We ran rVV10 on Al1 Ga3 S2 Se2 in Pm and found that its formation energy from the elements is -0.70 eV atom⁻¹.